{"formula": "[ZrCl(OH)2(H2O)3]⁺(aq)", "case": "distorted coordination octahedron, total spin 0", "xc": "ωB97M-V/SMD//B3LYP-D4 with no outer waters", "WBI of the Zr-Cl bond": 0.76, "minimum zirconium–hydroxide Wiberg bond index": 1.00, "largest Wiberg index between zirconium and any coordinated OH⁻": 1.02, "smallest Zr–O(water) Wiberg bond index (WBI)": 0.32, "max. WBI(Zr–OH2)": 0.34}